With DFT-r2SCAN, we obtain for a Ga atom (bonded to 5 O; 3.83 Å from the defect) at an O vacancy (charge +2; the missing O was bonded to 1 Ga and 2 Zn; nearest metals Zn at 1.9 Å, Zn at 2.0 Å, Ga at 2.2 Å, Zn at 3.3 Å and Ga at 3.5 Å) in low-density amorphous InGaZnO4 (5.24 g/cm³) (remark: such values missed their lab check; a learned potential made the glass) a NQCC C_Q for Ga-71 of 16.5 MHz and an electric field gradient asymmetry parameter of 0.78.

With HSE06 on r²SCAN geometries, we obtain for a Ga atom (bonded to 5 O; 3.55 Å from the defect) at an O vacancy (charge +2; the missing O was bonded to 4 Ga; nearest metals Ga at 2.1 Å, Ga at 2.2 Å, Ga at 2.3 Å, Ga at 2.4 Å and Ga at 3.3 Å) in am-Ga2O3 (remark: such values missed their lab check; a learned potential made the glass) a NQCC C_Q for Ga-71 of 10.0 MHz.